Calculated properties

beta-quartz-type beryllium fluoride by r²SCAN + SOC => valence-band spin splitting 0.00 meV, CB spin splitting 0.00 meV
AgAsS (Pnma) by r²SCAN + SOC => valence-band spin splitting 0.00 meV, spin-splitting parameter α of the valence band 0.00 eV Å, CB spin splitting 0.00 meV, coefficient α of the linear-in-k spin splitting in the conduction band 0.00 eV Å